Simulation summary

## trigonal Ba<sub>3</sub>Al<sub>2</sub>Ge<sub>4</sub> (space group P31m)
r²SCAN results
volume per atom: 28.3 Å³ per atom

## CsTaI6 (space group C2/c), (101) surface
r2SCAN+rVV10 results
surface energy per unit area: 0.19 J m-2

## Tc2CuIn8 (space group P4/mmm)
GGA-PBEsol results
density ρ: 7.98 g/cm3
E<sub>hull</sub> (compound itself excluded from the hull): 33 meV per atom
total density of states (TDOS) at E<sub>F</sub>: 0.68 per eV per atom

## monoclinic B<sub>2</sub>O<sub>3</sub> (space group Cc), (0 1 0) face
r²SCAN results
surface energy per unit area: 0.82 J m-2
lab value: B2O3 (phase not stated): mean surface energy = 0.096 J/m² (solid)